Calculated properties

Q: What does DFT-PBEsol give for C diffusion along the Σ27 (115)[1-10] symmetric tilt grain boundary in fcc Cu (remark: the same calculation in r2SCAN missed its lab check)?
A: The E_segr vs the solute in its ground-state site in bulk Cu (<0 = bound) is -0.58 eV.

Task: estimate the RPBE result for Mg diffusion along the coincidence interface of Cu(001) with TiN(001) (matched at 13:9 surface cells, rotated by 33.7°, TiN strained by 1.5% and 1.5%) (remark: the same calculation in r2SCAN missed its lab check; an idealized interface).
Answer: E_segr vs the solute in its ground-state site in bulk Cu (<0 = bound) -0.60 eV